Relaxed structures from a DFT study of H on N's site at the threading edge (a-type) dislocation in GaN (P63mc)

They can include metastable forms and reference structures, such as a clean host or a free molecule. Learned potentials proposed many of the starting structures, and made any amorphous part.

The defect in the dipole's cell (Ga340HN339, charge -1, net moment 1 μB), relaxed in r2SCAN:
680
Lattice="27.1075 0 -0.0001 1.6682 27.6389 -0.0003 0 0 10.3674" pbc="T T T"
Ga 22.773 0.138 0
Ga 26.16 0.292 0.004
Ga 2.474 0.51 0.003
Ga 5.878 0.688 0.001
Ga 9.239 0.716 0
Ga 24.425 2.909 -0.001
Ga 0.68 3.052 0.001
Ga 4.1 3.261 0.001
Ga 7.566 3.465 0
Ga 27.411 8.494 -0.001
Ga 3.348 8.693 0.001
Ga 10.751 17.378 -0.001
Ga 6.084 20.139 -0.001
Ga 12.341 20.118 0
Ga 9.216 20.168 0
Ga 24.881 22.178 0.03
Ga 7.605 22.904 -0.001
Ga 22.761 24.963 0.004
Ga 26.202 25.129 0.009
Ga 2.536 25.407 0
Ga 5.904 25.574 -0.001
Ga 9.221 25.64 -0.001
N 21.17 8.393 1.948
N 24.3 8.4 1.948
N 18.052 8.473 1.948
N 27.413 8.504 1.947
N 14.967 8.622 1.945
N 3.352 8.712 1.942
N 11.959 8.84 1.931
N 6.193 9.114 1.899
N 9.142 9.214 1.884
N 19.676 11.234 1.941
N 22.728 11.174 1.938
N 25.78 11.239 1.937
N 1.68 11.436 1.937
N 16.649 11.383 1.942
N 13.658 11.583 1.937
N 4.616 11.746 1.926
N 10.719 11.848 1.92
N 7.653 11.918 1.919
N 21.232 13.989 1.93
N 24.246 13.966 1.921
N 18.232 14.145 1.937
N 27.232 14.162 1.929
N 15.246 14.344 1.939
N 3.09 14.435 1.932
N 12.262 14.549 1.934
N 6.123 14.614 1.931
N 9.207 14.649 1.932
N 22.776 16.73 1.917
N 19.807 16.882 1.924
N 25.698 16.872 1.919
N 1.551 17.145 1.926
N 16.828 17.105 1.937
N 4.583 17.329 1.935
N 13.817 17.282 1.939
N 7.666 17.408 1.938
N 10.758 17.39 1.939
N 21.519 19.566 1.915
N 18.507 19.844 1.932
N 26.96 19.824 1.926
N 2.956 20.03 1.935
N 15.445 20.01 1.942
N 6.079 20.139 1.943
N 12.345 20.124 1.945
N 9.217 20.17 1.945
N 24.908 22.337 1.947
N 20.48 22.483 1.929
N 28.216 22.631 1.949
N 17.248 22.677 1.946
N 19.419 0.143 1.969
N 22.764 0.123 1.971
N 16.01 0.342 1.962
N 26.166 0.275 1.969
N 2.478 0.479 1.966
N 12.617 0.542 1.963
N 5.88 0.667 1.969
N 9.238 0.697 1.969
N 17.803 2.934 1.962
N 21.113 2.864 1.963
N 24.422 2.892 1.965
N 0.683 3.028 1.966
N 14.433 3.105 1.961
N 4.102 3.23 1.969
N 11.023 3.307 1.966
N 7.566 3.455 1.981
N 19.515 5.636 1.957
N 22.759 5.61 1.958
N 16.252 5.739 1.958
N 26.025 5.666 1.96
N 2.239 5.813 1.965
N 12.932 5.915 1.96
N 5.654 6.079 1.976
N 9.514 6.199 1.969
N 4.368 22.806 1.952
N 14.039 22.817 1.951
N 7.605 22.893 1.953
N 10.826 22.896 1.953
N 22.719 24.951 1.982
N 26.228 25.147 1.973
N 19.229 25.223 1.962
N 2.547 25.378 1.961
N 15.849 25.429 1.958
N 5.909 25.551 1.961
N 9.222 25.622 1.961
N 12.522 25.578 1.96
H 24.216 19.296 2.07
Ga 19.45 1.999 2.59
Ga 22.769 1.975 2.592
Ga 26.131 2.109 2.594
Ga 16.081 2.178 2.591
Ga 2.428 2.31 2.597
Ga 12.686 2.381 2.593
Ga 5.862 2.517 2.6
Ga 9.27 2.554 2.597
Ga 21.131 4.708 2.591
Ga 24.402 4.734 2.592
Ga 17.861 4.779 2.59
Ga 0.609 4.86 2.594
Ga 14.547 4.939 2.589
Ga 3.994 5.059 2.601
Ga 11.151 5.145 2.593
Ga 7.53 5.309 2.639
Ga 19.587 7.478 2.592
Ga 22.739 7.451 2.592
Ga 25.892 7.504 2.593
Ga 1.91 7.636 2.596
Ga 16.456 7.579 2.591
Ga 13.365 7.734 2.591
Ga 4.95 7.847 2.599
Ga 10.374 7.944 2.589
Ga 21.187 10.229 2.591
Ga 24.274 10.236 2.591
Ga 18.118 10.314 2.591
Ga 27.343 10.342 2.591
Ga 15.085 10.466 2.59
Ga 3.251 10.553 2.59
Ga 12.093 10.674 2.586
Ga 6.176 10.915 2.591
Ga 9.172 10.991 2.586
Ga 22.736 12.998 2.587
Ga 19.691 13.066 2.588
Ga 25.792 13.066 2.586
Ga 16.68 13.225 2.588
Ga 1.686 13.276 2.585
Ga 13.689 13.424 2.587
Ga 4.651 13.564 2.589
Ga 7.671 13.716 2.59
Ga 10.71 13.654 2.589
Ga 21.247 15.803 2.58
Ga 24.28 15.767 2.575
Ga 18.252 15.98 2.587
Ga 27.261 15.993 2.574
Ga 15.268 16.188 2.587
Ga 3.114 16.267 2.586
Ga 6.14 16.433 2.589
Ga 12.259 16.374 2.59
Ga 9.206 16.467 2.59
Ga 22.877 18.476 2.64
Ga 19.898 18.695 2.572
Ga 25.664 18.652 2.629
Ga 16.916 18.947 2.584
Ga 1.477 18.985 2.57
Ga 13.862 19.116 2.588
Ga 4.542 19.159 2.586
Ga 7.652 19.236 2.589
Ga 10.768 19.219 2.589
Ga 18.764 21.669 2.585
Ga 26.592 21.659 2.555
Ga 15.598 21.842 2.585
Ga 2.771 21.856 2.584
Ga 6.003 21.97 2.587
Ga 9.213 22.003 2.588
Ga 12.41 21.957 2.587
Ga 24.556 24.083 2.582
Ga 20.895 24.287 2.588
Ga 27.994 24.443 2.584
Ga 17.48 24.499 2.586
Ga 4.261 24.634 2.588
Ga 7.577 24.728 2.589
Ga 10.859 24.733 2.589
Ga 14.149 24.651 2.587
Ga 22.765 26.837 2.59
Ga 26.164 26.974 2.591
Ga 19.336 27.057 2.589
Ga 2.476 27.203 2.593
Ga 15.936 27.261 2.59
Ga 5.877 27.388 2.593
Ga 12.565 27.421 2.59
Ga 9.23 27.467 2.592
Ga 7.697 8.418 2.717
Ga 21.711 21.276 2.696
N 17.863 4.794 4.549
N 14.555 4.959 4.549
N 19.59 7.476 4.54
N 22.738 7.452 4.54
N 25.887 7.505 4.539
N 1.898 7.631 4.535
N 16.466 7.572 4.537
N 13.39 7.719 4.529
N 4.927 7.826 4.528
N 10.417 7.916 4.516
N 7.71 8.131 4.516
N 21.185 10.217 4.534
N 24.278 10.225 4.533
N 18.114 10.297 4.534
N 27.353 10.325 4.532
N 15.081 10.444 4.532
N 3.266 10.531 4.529
N 12.089 10.654 4.525
N 6.198 10.867 4.51
N 9.165 10.953 4.501
N 19.681 13.045 4.527
N 22.737 12.984 4.525
N 25.805 13.049 4.523
N 16.665 13.198 4.53
N 1.709 13.25 4.525
N 13.675 13.4 4.529
N 4.675 13.533 4.521
N 10.699 13.63 4.52
N 7.679 13.692 4.517
N 21.237 15.784 4.51
N 24.285 15.757 4.501
N 18.233 15.948 4.525
N 27.278 15.971 4.51
N 3.138 16.236 4.525
N 15.252 16.162 4.531
N 6.155 16.413 4.526
N 9.206 16.45 4.528
N 12.248 16.353 4.53
N 22.862 18.51 4.54
N 19.852 18.662 4.496
N 25.668 18.685 4.542
N 16.895 18.924 4.529
N 1.529 18.951 4.509
N 4.568 19.142 4.529
N 13.852 19.1 4.534
N 7.661 19.226 4.534
N 10.767 19.208 4.535
N 21.858 21.304 4.528
N 26.714 21.64 4.51
N 18.782 21.66 4.54
N 15.601 21.839 4.542
N 2.799 21.855 4.541
N 6.013 21.973 4.543
N 9.217 22.005 4.544
N 12.412 21.957 4.543
N 19.446 2.026 4.557
N 22.773 2.006 4.558
N 26.135 2.146 4.557
N 16.08 2.208 4.553
N 2.434 2.35 4.56
N 12.687 2.41 4.557
N 5.869 2.545 4.568
N 9.27 2.576 4.567
N 21.131 4.723 4.55
N 24.402 4.754 4.551
N 0.607 4.886 4.553
N 3.995 5.09 4.562
N 11.159 5.169 4.557
N 7.551 5.324 4.593
N 24.532 24.167 4.56
N 20.891 24.306 4.557
N 17.484 24.515 4.551
N 28.005 24.491 4.553
N 4.269 24.661 4.551
N 7.582 24.746 4.551
N 10.862 24.746 4.55
N 14.151 24.666 4.55
N 22.761 26.873 4.567
N 26.166 27.019 4.561
N 19.333 27.091 4.555
N 2.484 27.249 4.557
N 15.936 27.29 4.553
N 5.885 27.42 4.558
N 12.565 27.444 4.556
N 9.233 27.489 4.558
Ga 21.408 19.567 5.145
Ga 22.773 0.144 5.185
Ga 19.426 0.165 5.181
Ga 26.163 0.3 5.187
Ga 16.015 0.371 5.182
Ga 2.475 0.511 5.186
Ga 12.619 0.57 5.182
Ga 5.878 0.687 5.185
Ga 9.239 0.715 5.184
Ga 21.117 2.877 5.181
Ga 24.426 2.911 5.183
Ga 17.805 2.952 5.18
Ga 0.681 3.054 5.184
Ga 14.437 3.13 5.18
Ga 4.101 3.261 5.185
Ga 11.024 3.34 5.179
Ga 7.566 3.464 5.184
Ga 19.518 5.641 5.179
Ga 22.76 5.616 5.181
Ga 16.259 5.744 5.176
Ga 26.022 5.676 5.18
Ga 2.232 5.825 5.178
Ga 12.94 5.923 5.169
Ga 5.654 6.098 5.174
Ga 9.501 6.236 5.164
Ga 21.171 8.386 5.182
Ga 24.3 8.395 5.182
Ga 18.055 8.461 5.181
Ga 27.411 8.494 5.183
Ga 14.975 8.603 5.18
Ga 3.348 8.694 5.184
Ga 11.972 8.816 5.176
Ga 6.233 9.058 5.168
Ga 9.125 9.162 5.157
Ga 19.672 11.217 5.181
Ga 22.73 11.163 5.182
Ga 25.79 11.228 5.181
Ga 1.693 11.418 5.179
Ga 16.642 11.36 5.18
Ga 13.652 11.559 5.178
Ga 4.641 11.718 5.177
Ga 10.705 11.821 5.175
Ga 7.659 11.895 5.175
Ga 21.227 13.972 5.179
Ga 24.257 13.96 5.18
Ga 18.219 14.118 5.179
Ga 27.253 14.148 5.176
Ga 15.233 14.319 5.179
Ga 3.113 14.413 5.178
Ga 12.248 14.527 5.18
Ga 6.135 14.598 5.179
Ga 9.203 14.634 5.179
Ga 22.777 16.706 5.171
Ga 19.792 16.855 5.176
Ga 25.712 16.856 5.167
Ga 1.569 17.128 5.176
Ga 16.815 17.081 5.178
Ga 4.593 17.316 5.18
Ga 13.806 17.263 5.181
Ga 7.667 17.399 5.181
Ga 10.751 17.379 5.182
Ga 18.484 19.826 5.174
Ga 27.062 19.845 5.163
Ga 2.976 20.025 5.179
Ga 15.436 19.999 5.18
Ga 6.083 20.138 5.182
Ga 12.341 20.118 5.182
Ga 9.215 20.168 5.182
Ga 20.524 22.479 5.162
Ga 17.262 22.68 5.173
Ga 28.221 22.661 5.185
Ga 4.364 22.821 5.181
Ga 14.043 22.824 5.18
Ga 7.602 22.904 5.182
Ga 10.826 22.903 5.182
Ga 22.758 24.975 5.191
Ga 26.215 25.162 5.201
Ga 19.246 25.252 5.183
Ga 2.537 25.409 5.186
Ga 15.857 25.452 5.181
Ga 5.903 25.573 5.183
Ga 9.221 25.639 5.183
Ga 12.524 25.595 5.182
Ga 24.988 22.341 5.253
Ga 24.194 19.699 5.363
N 16.01 0.341 7.146
N 2.481 0.483 7.149
N 12.617 0.543 7.147
N 17.802 2.934 7.146
N 21.112 2.865 7.146
N 24.422 2.894 7.148
N 0.686 3.032 7.149
N 14.433 3.104 7.145
N 11.023 3.307 7.15
N 19.514 5.636 7.141
N 22.759 5.61 7.141
N 16.252 5.737 7.142
N 26.025 5.666 7.144
N 2.24 5.814 7.148
N 12.932 5.915 7.144
N 21.17 8.39 7.132
N 24.3 8.399 7.131
N 18.051 8.469 7.131
N 27.414 8.502 7.13
N 14.966 8.62 7.128
N 3.353 8.71 7.125
N 11.959 8.839 7.115
N 6.194 9.113 7.082
N 9.142 9.214 7.067
N 19.671 11.224 7.124
N 22.727 11.169 7.122
N 25.782 11.236 7.121
N 1.684 11.43 7.12
N 16.646 11.378 7.125
N 13.656 11.581 7.12
N 4.618 11.744 7.109
N 10.719 11.847 7.104
N 7.654 11.918 7.102
N 21.218 13.965 7.113
N 24.247 13.96 7.11
N 18.223 14.132 7.119
N 27.243 14.148 7.113
N 15.242 14.341 7.122
N 3.095 14.43 7.115
N 12.26 14.548 7.117
N 6.125 14.612 7.115
N 9.207 14.648 7.115
N 22.742 16.647 7.08
N 25.719 16.817 7.083
N 19.782 16.86 7.112
N 1.56 17.142 7.115
N 16.814 17.101 7.121
N 4.591 17.327 7.119
N 13.811 17.281 7.123
N 7.669 17.407 7.122
N 10.756 17.39 7.123
N 21.351 19.517 7.052
N 18.451 19.841 7.118
N 27.076 19.843 7.086
N 2.995 20.031 7.119
N 15.421 20.013 7.123
N 6.093 20.14 7.126
N 12.338 20.125 7.127
N 9.219 20.171 7.128
N 20.459 22.482 7.106
N 25.064 22.458 7.108
N 28.251 22.645 7.129
N 17.237 22.68 7.126
N 4.382 22.812 7.133
N 14.034 22.82 7.133
N 7.609 22.896 7.135
N 10.826 22.897 7.136
N 19.231 25.221 7.147
N 2.554 25.386 7.145
N 15.848 25.43 7.141
N 5.912 25.554 7.144
N 9.223 25.624 7.145
N 12.522 25.579 7.143
N 19.418 0.144 7.153
N 22.764 0.128 7.155
N 26.174 0.288 7.152
N 5.881 0.668 7.153
N 9.238 0.698 7.153
N 4.103 3.232 7.153
N 7.566 3.456 7.164
N 5.655 6.079 7.16
N 9.514 6.198 7.153
N 22.724 24.953 7.167
N 26.247 25.185 7.162
N 24.162 19.546 7.275
Ga 22.754 18.419 7.731
Ga 25.743 18.632 7.718
Ga 19.449 2 7.774
Ga 22.768 1.979 7.777
Ga 26.134 2.117 7.779
Ga 16.081 2.178 7.775
Ga 2.43 2.313 7.781
Ga 12.686 2.381 7.777
Ga 5.863 2.518 7.784
Ga 9.27 2.555 7.781
Ga 21.13 4.708 7.775
Ga 24.402 4.735 7.776
Ga 17.861 4.778 7.773
Ga 0.61 4.862 7.778
Ga 14.547 4.939 7.773
Ga 3.995 5.059 7.785
Ga 11.151 5.144 7.777
Ga 7.531 5.309 7.822
Ga 19.587 7.477 7.776
Ga 22.739 7.45 7.776
Ga 25.892 7.503 7.777
Ga 1.91 7.636 7.78
Ga 16.454 7.577 7.775
Ga 13.364 7.733 7.775
Ga 4.951 7.846 7.783
Ga 10.374 7.943 7.773
Ga 21.186 10.226 7.775
Ga 24.275 10.234 7.775
Ga 18.114 10.308 7.776
Ga 27.345 10.34 7.775
Ga 3.253 10.549 7.774
Ga 15.082 10.463 7.774
Ga 12.092 10.673 7.77
Ga 6.178 10.914 7.774
Ga 9.172 10.99 7.769
Ga 22.735 12.994 7.77
Ga 19.681 13.052 7.774
Ga 25.794 13.063 7.769
Ga 16.672 13.218 7.773
Ga 1.693 13.268 7.77
Ga 13.686 13.422 7.771
Ga 4.654 13.561 7.773
Ga 7.673 13.715 7.773
Ga 10.709 13.653 7.773
Ga 21.221 15.772 7.776
Ga 24.278 15.77 7.768
Ga 18.232 15.964 7.77
Ga 27.273 15.977 7.77
Ga 15.258 16.183 7.771
Ga 3.122 16.262 7.769
Ga 6.145 16.43 7.774
Ga 12.255 16.372 7.774
Ga 9.207 16.465 7.774
Ga 19.819 18.67 7.781
Ga 16.88 18.944 7.771
Ga 1.522 18.986 7.774
Ga 13.848 19.115 7.773
Ga 4.564 19.157 7.773
Ga 7.659 19.235 7.774
Ga 10.766 19.219 7.774
Ga 21.624 21.193 7.846
Ga 26.656 21.645 7.766
Ga 18.742 21.666 7.769
Ga 15.591 21.843 7.767
Ga 2.793 21.857 7.767
Ga 6.01 21.971 7.77
Ga 9.215 22.004 7.772
Ga 12.408 21.958 7.77
Ga 24.575 24.125 7.8
Ga 20.898 24.274 7.777
Ga 17.479 24.499 7.769
Ga 28.001 24.45 7.77
Ga 4.265 24.637 7.772
Ga 7.578 24.73 7.773
Ga 10.859 24.734 7.772
Ga 14.148 24.652 7.77
Ga 22.764 26.839 7.775
Ga 26.173 26.996 7.784
Ga 19.337 27.055 7.772
Ga 2.479 27.209 7.778
Ga 15.936 27.262 7.773
Ga 5.879 27.39 7.776
Ga 12.565 27.421 7.774
Ga 9.23 27.468 7.776
Ga 7.697 8.416 7.901
N 25.701 18.662 9.645
Ga 24.184 19.959 9.559
N 19.446 2.024 9.741
N 22.773 2.003 9.743
N 26.134 2.142 9.742
N 16.079 2.208 9.737
N 2.434 2.35 9.744
N 12.687 2.411 9.741
N 21.131 4.722 9.734
N 17.863 4.794 9.733
N 24.402 4.753 9.735
N 0.606 4.885 9.737
N 14.555 4.959 9.733
N 3.995 5.09 9.746
N 11.159 5.169 9.741
N 19.59 7.476 9.724
N 22.738 7.451 9.724
N 25.887 7.504 9.723
N 1.898 7.63 9.719
N 16.467 7.572 9.721
N 13.39 7.719 9.713
N 4.927 7.825 9.712
N 10.417 7.916 9.699
N 7.71 8.131 9.7
N 21.186 10.218 9.718
N 24.278 10.225 9.717
N 18.114 10.297 9.718
N 27.352 10.325 9.716
N 15.081 10.444 9.716
N 3.265 10.53 9.714
N 12.089 10.654 9.709
N 6.198 10.867 9.694
N 9.165 10.953 9.685
N 19.684 13.048 9.713
N 22.738 12.984 9.708
N 25.805 13.049 9.707
N 16.665 13.198 9.715
N 1.708 13.25 9.711
N 13.676 13.4 9.714
N 4.675 13.532 9.706
N 10.699 13.63 9.704
N 7.679 13.692 9.701
N 21.252 15.792 9.708
N 24.286 15.765 9.697
N 18.234 15.946 9.709
N 27.269 15.971 9.707
N 3.139 16.234 9.708
N 15.253 16.162 9.715
N 6.155 16.412 9.711
N 9.207 16.45 9.712
N 12.248 16.353 9.714
N 22.838 18.511 9.652
N 19.857 18.666 9.715
N 16.893 18.925 9.717
N 1.531 18.953 9.716
N 4.57 19.142 9.717
N 13.851 19.1 9.72
N 7.663 19.226 9.719
N 10.767 19.208 9.72
N 21.768 21.283 9.663
N 26.758 21.634 9.717
N 18.755 21.667 9.723
N 15.592 21.84 9.725
N 2.819 21.858 9.724
N 6.019 21.973 9.727
N 9.218 22.005 9.727
N 12.409 21.957 9.727
N 20.885 24.303 9.743
N 17.479 24.518 9.735
N 28.009 24.489 9.738
N 4.272 24.662 9.736
N 7.583 24.747 9.735
N 10.862 24.747 9.734
N 14.149 24.667 9.734
N 19.332 27.092 9.738
N 2.485 27.249 9.741
N 15.935 27.292 9.737
N 5.885 27.421 9.742
N 12.564 27.444 9.74
N 9.233 27.49 9.742
N 5.869 2.545 9.752
N 9.27 2.576 9.751
N 7.551 5.324 9.777
N 24.525 24.133 9.768
N 22.76 26.868 9.751
N 26.163 27.007 9.752
Ga 9.501 6.236 10.348
Ga 9.125 9.162 10.34
Ga 22.795 16.755 10.349
Ga 25.702 16.901 10.341
Ga 27.019 19.824 10.347
Ga 20.502 22.475 10.336
Ga 19.426 0.163 10.365
Ga 16.015 0.371 10.366
Ga 12.619 0.571 10.366
Ga 21.117 2.876 10.365
Ga 17.805 2.952 10.363
Ga 14.437 3.13 10.363
Ga 11.024 3.34 10.363
Ga 19.518 5.641 10.363
Ga 22.76 5.616 10.365
Ga 16.259 5.745 10.359
Ga 26.021 5.675 10.364
Ga 2.231 5.824 10.362
Ga 12.94 5.923 10.353
Ga 5.654 6.098 10.358
Ga 21.171 8.386 10.365
Ga 24.3 8.395 10.366
Ga 18.056 8.461 10.365
Ga 14.975 8.603 10.364
Ga 11.972 8.816 10.36
Ga 6.233 9.058 10.351
Ga 19.673 11.219 10.366
Ga 22.731 11.165 10.364
Ga 25.789 11.229 10.364
Ga 1.692 11.418 10.364
Ga 16.643 11.36 10.365
Ga 13.652 11.559 10.362
Ga 4.64 11.718 10.361
Ga 10.705 11.821 10.359
Ga 7.659 11.894 10.359
Ga 21.233 13.979 10.362
Ga 24.257 13.966 10.356
Ga 18.221 14.118 10.364
Ga 27.249 14.151 10.358
Ga 15.233 14.319 10.363
Ga 3.112 14.412 10.361
Ga 12.248 14.527 10.364
Ga 6.134 14.598 10.363
Ga 9.203 14.634 10.363
Ga 19.795 16.854 10.358
Ga 1.566 17.127 10.354
Ga 16.818 17.081 10.362
Ga 4.592 17.316 10.363
Ga 13.806 17.263 10.366
Ga 7.667 17.399 10.365
Ga 21.453 19.561 10.351
Ga 18.486 19.833 10.354
Ga 2.975 20.03 10.361
Ga 15.435 20 10.365
Ga 17.248 22.684 10.359
Ga 28.231 22.653 10.363
Ga 4.371 22.822 10.365
Ga 14.038 22.825 10.364
Ga 10.826 22.903 10.366
Ga 19.243 25.253 10.364
Ga 15.854 25.455 10.364
Ga 12.523 25.596 10.365
